Calculated properties

Q: What does GGA-PBEsol give for PdTiGe in #189 (+3.6% biaxial strain in the (0001) plane, other dimensions held)?
A: The lowest zone-center optical phonon frequency (negative if imaginary) is 71.98 cm⁻¹.

Q: What does HSE give for PdKRbC2 in #156?
A: The lowest zone-center optical phonon frequency (negative if imaginary) is 44.10 cm⁻¹.

Task: estimate the SevenNet-0 (machine-learned potential) result for Na2SiTeO6 in #146.
Answer: lowest zone-center optical phonon frequency (negative if imaginary) 170.9 cm⁻¹

Task: estimate the PET-OMat-S (machine-learned potential) result for Co3TaTi4 in #123 (+0.8% uniaxial strain along [110]).
Answer: lowest zone-center optical phonon frequency (negative if imaginary) 64.72 cm⁻¹